Computed values

According to PBEsol+SOC, MnPd [P4/mmm] (at a pressure of 3 GPa) (remark: not the ground state) has a largest on-site spin moment of 3.805 μ_B and a highest atom-resolved orbital moment m_L in absolute value of 0.029 μ_B. In the lab, MnPd (CuAuI type, P4/mmm) at ambient pressure shows an ordered moment of 4.4 μB (for Mn, 298 K, neutron diffraction).

According to DFT-r2SCAN, Eu3SnTe5Zn [R3m] ((0001) in-plane biaxial strain of -1.5%) has a largest on-site spin moment of 6.929 μ_B, a strain energy per atom of 2.914 meV per atom and a mean in-plane stress σ_∥ (positive = tensile) of -0.959 GPa.

According to MS-B86bl, Na2LiMnH6 [P-3m1] has a largest on-site spin moment of 1.975 μ_B.

At the DFT-HSE06 level, BiF5Ni [C2/c] (magnetic moments in a 90° spiral) shows a largest on-site spin moment of 1.794 μ_B and a relative energy E_rel (ferromagnetic start = 0) of -5.562 meV per Ni atom.